DFT results

Within GGA-PBEsol, w-AlN:Y with Y at 8.33% of cation sites ((0001) layer biaxially strained by -1%, one Al44Y4N48 quasirandom cell, no configurational averaging) (remark: not checked against measurements) is found to have a stiffened longitudinal acoustic velocity along c of 9.95 km/s.
Within RPBE//rev-vdW-DF2, the reaction Ir(C2H4)2Cp(g) + 20 N2O(g) → Ir(s) + 9 CO2(g) + 9/2 H2(g) + 20 N2(g) + 2 H2O(g) (remark: this method missed its lab check, putting depositions too far uphill) is found to have an E_elec(products) − E_elec(reactants) of -48.63 eV, a Gibbs free energy of reaction at 200 °C and 1 bar partial pressure of each gas of -60.04 eV, a Gibbs free energy of reaction at 300 °C and 1 bar partial pressure of each gas of -62.07 eV and a Gibbs free energy of reaction at 400 °C and 1 bar partial pressure of each gas of -64.16 eV.
Within r2SCAN ΔSCF on r2SCAN+rVV10 geometries, an Al atom (in AlCl2H5HfN3; bonded to 2 N and 2 Cl) of the adsorbed product of the step Hf-N-H* + AlCl3 → Hf-N-AlCl2* + HCl (earlier: HfCl4 binds at N-H and loses Cl as HCl, then NH3 replaces the grafted group's Cl with NH2, releasing HCl (three times)) on Si3N4(0001) (β phase, NH2: 6.0 nm⁻², NH: 6.0 nm⁻²) (at a coverage of 0.67/nm²) (remark: not checked against measurements; the product may have lower forms) is found to have an Al 2p3/2 chemical shift referenced to the aluminum atom bonded to 3 Cl in the free AlCl3 molecule of -5.17 eV, an initial-state Al 2p3/2 chemical shift referenced to Al bonded to 3 Cl atoms in the free AlCl3 molecule of -3.95 eV and an electronic relaxation part of the aluminum 2p3/2 XPS shift, referenced to Al attached to 3 Cl in AlCl3 vapour of -1.22 eV.
Within r2SCAN + Landauer transport, the (101) symmetric tilt grain boundary about the [010] axis in θ-CuAl2, with S replacing Cu (boundary loaded with 4.34 solute atoms per nm²) (remark: this method missed its lab check on pure metals' clean boundaries; a lower structure of the clean boundary exists; the solute changed the boundary's structure; may not be converged) is found to have an additional specific resistance due to the solute of 0.948 fΩ m², a resistance–area product (RA) of 1.62 fΩ m², an average probability of electron reflection of 61.2 % and a Landauer conductance divided by cross-sectional area of 0.3789 ×10¹⁵ S/m².
Within r2SCAN+rVV10, methoxo(methyl)bis(methylcyclopentadienyl)hafnium adsorbed on a full inhibitor layer of trimethoxy(propyl)silane (bound by Si(nPr)(OMe)3 → SiC5H13O2* + CH2O* + ½ H2; 2.0 per nm²) on bare W(110) surface (A = 1.48 nm² per cell) (remark: not checked against measurements) is found to have an E_ads of the molecule (negative = bound) of -1.12 eV.
solid Hf(C8H13O3)2(OiPr)2 (C8H13O3 has SMILES CC([O-])=CC(=O)OC(C)(C)C) (molecular crystal, space group C2/c, 2 formula units per primitive cell) was studied in PBE0-D4//rev-vdW-DF2 (remark: the same calculation in rev-vdW-DF2 missed its lab check on differences between like compounds; melting and decomposition are ignored; this method overstates metal-organics' vapor pressures, on average over tenfold; a very soft mode may overstate the entropy and pressure), where its base-10 logarithm of the vapor pressure in Pa at 25 °C equals -0.6, its base-10 logarithm of the vapor pressure in Pa at 100 °C equals 3.4, its base-10 logarithm of the vapor pressure in Pa at 150 °C equals 5.3, its base-10 logarithm of the vapor pressure in Pa at 200 °C equals 6.8 and its sublimation point at 1 Torr equals 345 K.
Within CCSD(T)//ωB97X-D3(BJ), the PF3⁻ + Cu DEA channel of gaseous Cu(PF3) (remark: not checked against measurements) is found to have an E_th (thermochemical, 0 K) of 0.80 eV.
a Se vacancy near the interface of h-BN on monolayer WSe2 (1.6 Å deep in single-layer WSe2 (interface 2), W-coordinated site, CN = 3) was studied in HSE06+D3(BJ) (remark: one site in one model; includes a wider rearrangement of the stack; not converged with the cell's size; this method missed its lab check), where its effective correlation energy U_eff at charge state -1 equals 0.73 eV.